Computed values

When cubic Ru6CoAu (space group Pm-3) is calculated with r²SCAN (remark: doubtful), the net magnetic moment μ is 0.3 μB/atom.